[HISS] As dangling bond backed by one each of As, Ga and In, with a NH₂ group added, near the interface of Al₂O₃ on As-terminated In₀.₅Ga₀.₅As(001), interface 2: In₀.₅Ga₀.₅As(001)/Al₂O₃, lower In₀.₅Ga₀.₅As face, As termination, 1.3 Å into In₀.₅Ga₀.₅As (remark: one site in one model; the site was built around H, so may be tight; a lower structure may be missing; the passivant also bonds to other atoms; its depth differs with its charge; not checked against measurements): energy of the passivation reaction with N₂ and H₂ molecules as atom reservoirs, Fermi level at the mid-gap of In₀.₅Ga₀.₅As, exothermic < 0 = -1.09 eV, reaction energy of passivation by NH₃ with 1/2 H₂ released (negative if exothermic), EF at mid-gap of In₀.₅Ga₀.₅As = 0.14 eV
[HISS] an O vacancy with added NH near the interface of monoclinic HfO2(001) on amorphous SiO2, 0.2 Å into the monoclinic HfO2 from interface 1 (remark: one site in one model; the defect moves or rebonds away from this site; not checked against measurements): passivation reaction energy (negative if exothermic) exchanging atoms with N2 molecules and H2 molecules (Fermi level at mid-gap of monoclinic HfO2) = 0.35 eV, passivation reaction energy (negative if exothermic) from NH3, releasing H2 (Fermi level at mid-gap of monoclinic HfO2) = 1.58 eV
[DFT-HSE06] O vacancy with added NH near the interface of HfO2/SiO2 on Si(001), d = 0.1 Å from interface 1 (upper Si(001)/a-SiO₂ interface) into amorphous SiO₂ (remark: one site in one model; not checked against measurements): passivation reaction energy (exothermic negative), exchanging atoms with N₂ and H₂ gas molecules, Fermi level at mid-gap of silicon = -1.76 eV, passivation reaction energy (negative if exothermic) from NH₃, releasing H₂, Fermi level at mid-gap of Si = -0.65 eV
[HISS] Si_2O≡Si• dangling bond with added NH₂, near the HfO₂/Si(001) interface, 0.6 Å deep in Si, interface 2, bottom Si(001)/HfO₂ interface (remark: one site in one model; the site was built around H, so may be tight; a lower structure may be missing; the passivant also bonds to other atoms; its depth differs with its charge; not checked against measurements): passivation reaction energy (exothermic negative), exchanging atoms with N₂ and H₂ gas molecules, Fermi level at mid-gap of silicon = -2.96 eV, ΔE_rxn for passivation (NH₃ in, 1/2 H₂ out, EF at Si midgap, neg. = exothermic) = -1.74 eV